Calculated properties

Q: What does HSE06 give for zinc-site lithium neighboring indium-site tungsten in indium gallium zinc oxide (P2/m, No. 10) (Ga and Zn ordered in rows, charge 0, spin 1, on the In site with 6 O at a mean 2.19 Å, about C1 symmetry, nucleus: Ga with 5 O at 1.84 to 2.17 Å, 3.59 Å from the atom with the most spin) (remark: sensitive to the k-mesh; rough, as it's sensitive to the k-mesh; the isotropic part lacks core polarization)?
A: The ⁶⁹Ga principal hyperfine coupling constant (smallest in magnitude) is 13.4 MHz, the ⁶⁹Ga principal hyperfine coupling constant (second largest in magnitude) is 13.6 MHz and the largest-magnitude principal value of the ⁶⁹Ga hyperfine tensor is 15.6 MHz.

Q: What does HSE06 give for gallium-site aluminum neighboring gallium-site magnesium in beta-gallium sesquioxide (charge +1, spin 1, on the Ga site with 6 O at a mean 2.00 Å and the Ga site with 6 O at a mean 2.00 Å, about C1 symmetry, nucleus: Ga with 4 O at 1.80 to 1.93 Å, 3.63 Å from the atom with the most spin) (remark: the isotropic part lacks core polarization)?
A: The ⁶⁹Ga principal hyperfine coupling constant (smallest in magnitude) is -35.6 MHz, the ⁶⁹Ga principal hyperfine coupling constant (second largest in magnitude) is -37.7 MHz and the largest-magnitude principal value of the ⁶⁹Ga hyperfine tensor is -39.6 MHz.

Task: estimate the HSE06 result for gallium-site mercury in hexagonal gallium mononitride (charge +1, spin 1, about Cs symmetry, nucleus: Ga with 4 N at 1.93 to 1.95 Å, 1.95 Å from the atom with the most spin, mean of 3 alike) (remark: the isotropic part lacks core polarization).
Answer: ⁶⁹Ga principal hyperfine coupling constant (smallest in magnitude) -40.1 MHz, ⁶⁹Ga principal hyperfine coupling constant (second largest in magnitude) -41.4 MHz and largest-magnitude principal value of the ⁶⁹Ga hyperfine tensor -42.0 MHz